Simulation summary

* vapor-phase conversion of AlHF2 and BH3 into AlH2F and BH2F by exchange of ligands: collision-limit rate theory on ωB97M-V//ωB97X-D3(BJ) (remark: not checked against measurements; no saddle was found, and the real rate may be far lower; the pair may be trapped as a complex) log10 P_rxn per collision (upper limit, 100 °C, high-P limit) -4.4, log10 P_rxn per collision (upper limit, 200 °C, high-P limit) -3.4, log10 P_rxn per collision (upper limit, 300 °C, high-P limit) -2.7, log10 P_rxn per collision (upper limit, 400 °C, high-P limit) -2.3
* gas-phase ligand exchange via proton transfer RhCl(PF3)2 + HN(CH3)2 → Rh(N(CH3)2)(PF3)2 + HCl: collision-limit rate theory on ωB97M-V//ωB97X-D3(BJ) (remark: this method missed its lab check on rates; no saddle was found, and the real rate may be far lower; the pair may be trapped as a complex) log10 P_rxn per collision (upper limit, 100 °C, high-P limit) -11.8, log10 P_rxn per collision (upper limit, 200 °C, high-P limit) -9.6, log10 P_rxn per collision (upper limit, 300 °C, high-P limit) -8.2, log10 P_rxn per collision (upper limit, 400 °C, high-P limit) -7.2
* vapor-phase conversion of ScH2Br and BH3 into ScH3 and BH2Br by exchange of ligands: collision-limit rate theory on ωB97M-V//ωB97X-D3(BJ) (remark: not checked against measurements; no saddle was found, and the real rate may be far lower; the pair may be trapped as a complex) log10 P_rxn per collision (upper limit, 100 °C, high-P limit) -19.8, log10 P_rxn per collision (upper limit, 200 °C, high-P limit) -15.7, log10 P_rxn per collision (upper limit, 300 °C, high-P limit) -13.0, log10 P_rxn per collision (upper limit, 400 °C, high-P limit) -11.1
* reaction of ScBr3 with PH3 to form Sc(PH2)Br2 and HBr in the gas phase: collision-limit rate theory on ωB97M-V//ωB97X-D3(BJ) (remark: this method missed its lab check on rates; no saddle was found, and the real rate may be far lower) log10 P_rxn per collision (upper limit, 100 °C, high-P limit) -20.8, log10 P_rxn per collision (upper limit, 200 °C, high-P limit) -16.1, log10 P_rxn per collision (upper limit, 300 °C, high-P limit) -13.1, log10 P_rxn per collision (upper limit, 400 °C, high-P limit) -10.9
* reaction of AlF3 with CH3SH to form Al(CH3S)F2 and HF in the gas phase: collision-limit rate theory on ωB97M-V//ωB97X-D3(BJ) (remark: this method missed its lab check on rates; no saddle was found, and the real rate may be far lower) log10 P_rxn per collision (upper limit, 100 °C, high-P limit) -10.3, log10 P_rxn per collision (upper limit, 200 °C, high-P limit) -8.2, log10 P_rxn per collision (upper limit, 300 °C, high-P limit) -6.8, log10 P_rxn per collision (upper limit, 400 °C, high-P limit) -5.9
* the gas-phase ligand exchange TaHF4 + AlH3 → TaH2F3 + AlH2F: collision-limit rate theory on ωB97M-V//ωB97X-D3(BJ) (remark: not checked against measurements; no saddle was found, and the real rate may be far lower; the pair may be trapped as a complex) log10 P_rxn per collision (upper limit, 100 °C, high-P limit) -0.1, log10 P_rxn per collision (upper limit, 200 °C, high-P limit) -0.1, log10 P_rxn per collision (upper limit, 300 °C, high-P limit) -0.1, log10 P_rxn per collision (upper limit, 400 °C, high-P limit) -0.1